Calculated properties

BaRh2In (space group P6_3/mmc) / r2SCAN / ΔE_hull: 13 meV atom⁻¹